Calculated properties

Within r²SCAN ΔSCF on r²SCAN+rVV10 geometries, a surface Mo atom (bonded to 2 H and 10 Mo, and to S of the adsorbate; 0.1 Å above the adsorbate-free surface's top heavy atom) beside reacted H2S (split into S (on Mo) and 2 × H (on Mo)) on bare Mo(110) surface (surface concentration Γ = 0.89 nm⁻²) (remark: other products may be lower) is found to have a Mo 3d5/2 core-electron binding energy (CEBE) from EF on a scale anchored to one measured line of 227.99 eV, a ΔBE(Mo 3d5/2) vs. the substrate peak of 0.09 eV, a Mo 3d5/2 initial-state shift vs. the substrate line of 0.26 eV and a final-state relaxation term in BE(Mo 3d5/2) − BE(substrate Mo 3d5/2) of -0.17 eV.

Within transition-state theory on rev-vdW-DF2//r²SCAN+rVV10, the reaction O-H* + HfCl4 → O-HfCl3* + HCl at a full inhibitor layer of butanethiol (bound by BuSH + OH* → C4H9S* + H2O; 4.1 per nm²), less one molecule per cell, on amorphous MoO₃ surface bearing 4.1 OH groups per square nanometer, a model of the native oxide on Mo metal (in-plane cell area 1.46 nm², pressure of the gas 10 Pa) (remark: not checked against measurements; from a constrained structure, not a true saddle; one patch of a glass that a learned potential made; the products lie above the transition state; the separated products may be too high; with estimated vibrations) is found to have a lg(r_net / s⁻¹) per site, competing pathways excluded, T = 150 °C of 3.6, a lg(r_net / s⁻¹) per site, competing pathways excluded, T = 250 °C of 3.5 and a lg(r_net / s⁻¹) per site, competing pathways excluded, T = 350 °C of 3.3.

Within ωB97X-D3(BJ), gaseous Fe(O2CH)2⁺ (sextet, cation of: bis(formato)iron) is found to have a centre-to-ligand Fe–O distance of 1.944 angstrom, a min ∠O-Fe-O of 68 deg and a largest O–Fe–O bond angle of 134 deg.

ZnO (wurtzite), Cd content 25% of cation sites (fully relaxed, single Zn₃₆Cd₁₂O₄₈ SQS, single domain) was studied in r²SCAN+rVV10 (remark: this method missed its lab check), where its piezoelectric tensor component d33 equals 19.0 pm/V, its piezoelectric tensor component d31 equals -9.1 pm/V, its piezoelectric tensor component d15 equals -18.2 pm/V and its thin-film piezoelectric coefficient d33,f along c, substrate-clamped equals 7.90 pm/V.

A Zn atom (bonded to 4 O; 2.34 Å from the defect) at an O vacancy holding one H (charge -1; as H on metal; the missing O was bonded to 1 In and 2 Ga; nearest metals Ga at 1.5 Å, Zn at 1.6 Å, Zn at 2.3 Å, Ga at 2.5 Å and Ga at 3.0 Å) in amorphous InGaZnO4 was studied in LAK on r²SCAN geometries (remark: such values missed their lab check; a learned potential made the glass; metals trap two of the electrons, and in HSE06 such forms are almost never as stable as charge +1; the sign means little, as η is near 1), where its C_Q(⁶⁷Zn) equals 30.5 MHz.

Within optB88-vdW//rev-vdW-DF2, CH₂OH on EtCp-precovered Ru(0001) (1.3 EtCp/nm²) (A = 1.59 nm²) (remark: the same calculation in rev-vdW-DF2 missed its lab check on clean surfaces; the clean surface's cell may differ in width) is found to have a ΔE_ads relative to the clean surface (positive = weaker adsorption) of 0.07 eV.

the aqueous cleavage of the Si-O bond of Si(OH)F2-OSiH3 (a cluster model of SiO2) by water (helped by acetic acid) (3 additional explicit water molecules, 1 M etchant, associative mechanism) was studied in ωB97M-V/C-PCM//B3LYP-D4 (remark: this method missed its lab check), where its Gibbs energy ΔG at 25 °C of the third intermediate (an adduct) referenced to infinitely separated reactants equals 42.4 kJ/mol and its relative Gibbs energy of the post-reaction complex (25 °C, separated reactants as zero) equals 27.8 kJ/mol.

Within transition-state theory on rev-vdW-DF2//r²SCAN+rVV10, the reaction NH2* + aniline → NHPh* + NH3 (surface group's replacement) on amorphous Si2N2O with 1.7 NH2, 3.4 OH and 3.4 NH per nm² (simulation cell of area 1.18 nm²) (remark: not checked against measurements; a higher saddle may lie on the way; its edge-sharing tetrahedra may be unusually reactive; one patch of a glass that a learned potential made) is found to have a log10(k/s⁻¹) from the adsorbed state at 100 °C of -7.9, a log10(k/s⁻¹) from the adsorbed state at 200 °C of -3.8, a log10(k/s⁻¹) from the adsorbed state at 300 °C of -1.1 and a log10(k/s⁻¹) from the adsorbed state at 400 °C of 0.8.

the reaction chain-C6* → 2 CCC* on Ni/Si-terminated NiSi(111) (chain-C6: a chain of bare carbon atoms) was studied in optB88-vdW//rev-vdW-DF2 (remark: not checked against measurements; the surface itself rearranges), where its ΔrE for separately adsorbed species equals -0.55 eV.

the gas-phase dissociative ionization e⁻ + AlCl2(SH) → AlCl(SH) + Cl⁺ + 2 e⁻ was studied in r²SCAN-D4//ωB97X-D3(BJ) (remark: not checked against measurements), where its thermochemical threshold Eth(0 K) equals 17.91 eV.

Within r²SCAN+rVV10, the ligand transfer F* + AlCl(CH3)2 → CH3* + AlFCl(CH3), which hands CH3 to a top Si atom (originally bonded to 3 O and 1 F) on amorphous SiO₂ with 4.1 F/nm² (cell area 1.45 nm²) (remark: one patch of a glass that a learned potential made) is found to have a ΔZPE of activation from the adsorbed state of 0.02 eV, a ZPE(TS) − ZPE(separated reactants) of 0.05 eV, a zero-point energy change upon adsorption prior to reaction of 0.03 eV and a ΔZPE of reaction (separated reactants → separated products) of 0.03 eV.

BH on Co(0001) (A = 0.85 nm²) was studied in rev-vdW-DF2 (remark: not checked against measurements; lies above a mixture of thinner and denser layers in rev-vdW-DF2), where its mean formation energy per adsorbate at 9.4 per nm², against BH₃(g) and H₂(g) equals -1.49 eV and its mean formation energy per adsorbate at 16.5 per nm², against BH₃(g) and H₂(g) equals -1.46 eV.

An ordered monolayer of the thiol C11H24S (R-SH → RS* + ½ H2, R = undecyl) on clean silver (111) surface (coverage 4.63 molecules nm⁻², 1 per surface cell) was studied in r²SCAN+rVV10 on rev-vdW-DF2 geometries (remark: this kind of calculation missed its lab check; without the metal adatoms that real thiolates bind; such changes were mostly too negative), where its change in work function after coating (Δφ) equals -0.52 eV.

Within HSE06 on r²SCAN geometries, an O atom (bonded to 3 In and 1 Ga; 3.32 Å from the defect) at an O vacancy holding one H (charge -1; as H on metal; the missing O was bonded to 2 In and 1 Ga; nearest metals In at 1.4 Å, In at 1.9 Å, Ga at 2.2 Å, In at 3.4 Å and In at 3.4 Å) in amorphous indium-gallium oxide (2:1 In:Ga) (remark: such values missed their lab check; a learned potential made the glass; metals trap two of the electrons, and in HSE06 such forms are almost never as stable as charge +1) is found to have a ¹⁷O quadrupole coupling C_Q (eQV_zz/h) of -3.02 MHz.

Ir (iridium) (space group Fm-3m) (compressive loading in the [111] direction, uniaxial stress state) was studied in RPBE, where its true compressive stress at 0.8% compression equals 4.87 GPa, its true compressive stress at 2% compression equals 12.7 GPa, its true compressive stress at 4% compression equals 26.9 GPa, its true compressive stress at 6% compression equals 42.4 GPa and its true compressive stress at 8% compression equals 58.9 GPa.

Substitutional W on the Ti site in TiSi (titanium monosilicide) (space group Pnma) was studied in DFT-PBEsol (remark: not checked against measurements), where its E_f − E_f,min for W sites, Ti-rich limit bounded by zero native defect formation energy equals 0.90 eV, its E_f − E_f,min for W sites, Si-rich limit bounded by zero native defect formation energy equals 0.00 eV and its formation energy relative to the most stable W site, at the midpoint of the chemical potential range equals 0.00 eV.

Within rev-vdW-DF2, N(CH₃)₂ adsorbed on N/Ti-terminated TiN(100) (A = 1.07 nm²) (remark: not checked against measurements) is found to have an average formation energy ΔE_form per adsorbed species at 0.9 adsorbates/nm², with gaseous CH₄, NH₃ and H₂ as references of 1.26 eV, an average formation energy ΔE_form per adsorbed species at 1.9 adsorbates/nm², with gaseous CH₄, NH₃ and H₂ as references of 1.21 eV, an average formation energy ΔE_form per adsorbed species at 2.8 adsorbates/nm², with gaseous CH₄, NH₃ and H₂ as references of 1.19 eV, an average formation energy ΔE_form per adsorbed species at 3.7 adsorbates/nm², with gaseous CH₄, NH₃ and H₂ as references of 1.18 eV, an average formation energy ΔE_form per adsorbed species at 4.7 adsorbates/nm², with gaseous CH₄, NH₃ and H₂ as references of 1.27 eV and an average formation energy ΔE_form per adsorbed species at 5.6 adsorbates/nm², with gaseous CH₄, NH₃ and H₂ as references of 1.44 eV.

CH₃CH₂CH₃* → CH₃CHCH₃* + H* on the Si-terminated NiSi₂(111) surface was studied in r²SCAN+rVV10//rev-vdW-DF2 (remark: not checked against measurements), where its ΔrE for separately adsorbed species equals -0.58 eV.

gaseous PdO2⁺ (doublet, cation of: palladium dioxide) was studied in r²SCAN-D4//ωB97X-D3(BJ), where its electronic energy of the sextet relative to the doublet equals 0.74 eV.

Within scalar-relativistic LDA, an isolated Na⁰–Ag⁰ atom pair (zero of energy at infinitely separated atoms, lowest electronic state obtained) (remark: not checked against measurements) is found to have an interaction energy at a separation of 1.1 Å of 55.79 eV, an interaction energy at a separation of 1.2 Å of 34.92 eV, an interaction energy at a separation of 1.3 Å of 21.76 eV, an interaction energy at a separation of 1.4 Å of 13.45 eV, an interaction energy at a separation of 1.5 Å of 8.145 eV and an interaction energy at a separation of 1.6 Å of 4.709 eV.

Within transition-state theory on optB88-vdW//r²SCAN+rVV10, MoCl5 adsorbed on a full inhibitor layer of ethanol (bound by EtOH → C2H5O* + ½ H2; 4.7 per nm²), less one molecule per cell, on pristine Cu(111) (supercell area of 1.48 nm²) (remark: not checked against measurements; the inhibitors move aside, over an unknown barrier; with estimated vibrations) is found to have an Arrhenius parameter Ea of molecular desorption at 400 °C of 2.75 eV, a log10 of the rate constant for non-dissociative desorption in s⁻¹ at 250 °C of -8.8, a log10 of the rate constant for non-dissociative desorption in s⁻¹ at 400 °C of -2.9 and a log10 of the rate constant for non-dissociative desorption in s⁻¹ at 550 °C of 0.9.

Within scalar-relativistic PBE0, a pair of neutral Tl atoms in vacuum (b = 0 trajectory on the lowest electronic state found, as a function of relative translational energy) (remark: not checked against measurements) is found to have a closest-approach distance at 300 eV of 1.074 angstrom, a closest-approach distance at 1000 eV of 0.814 angstrom and a closest-approach distance at 3000 eV of 0.608 angstrom.

Within r²SCAN+rVV10, a wurtzite Al₀.₆₇Sc₀.₃₃N(0001) capacitor with short-circuited Al(111) electrodes (12 cation layers, cation-ordered alloy with the minority species in zigzag chains, face-centered cubic Al strained into lattice match with the film, sharp-interface monodomain model, layers indexed from the interface at the tail of P) (remark: not checked against measurements; an electrode reconstructed) is found to have an out-of-plane polar cation–anion displacement δz in cation plane 1 of 0.49 angstrom, an out-of-plane polar cation–anion displacement δz in cation plane 2 of 0.51 angstrom, an out-of-plane polar cation–anion displacement δz in cation plane 3 of 0.51 angstrom, an out-of-plane polar cation–anion displacement δz in cation plane 4 of 0.51 angstrom, an out-of-plane polar cation–anion displacement δz in cation plane 5 of 0.51 angstrom and an out-of-plane polar cation–anion displacement δz in cation plane 6 of 0.51 angstrom.

Within r²SCAN+rVV10, a substrate-free ZrO₂ film with a thickness of 8 cation layers, cut parallel to the (101) plane of the polar Pca21 crystal (slab at +1.5% equibiaxial strain, polar axis along [001], coverage of 1 OH⁻ (positive face) and 1 H⁺ (negative face) per 38 Å²) (remark: not checked against measurements) is found to have a mean cation q_Bader (cation layer 1 from the +P face) of 2.64 e, a mean cation q_Bader (cation layer 2 from the +P face) of 2.65 e, a mean cation q_Bader (cation layer 3 from the +P face) of 2.68 e, a mean cation q_Bader (cation layer 4 from the +P face) of 2.68 e, a mean cation q_Bader (cation layer 5 from the +P face) of 2.68 e and a mean cation q_Bader (cation layer 6 from the +P face) of 2.68 e.